At the MACE-MPA-0 (machine-learned potential) level, Cu$_2$CdSnSeS$_3$ in Cm, monoclinic shows a volume of 22.6 Å³/atom.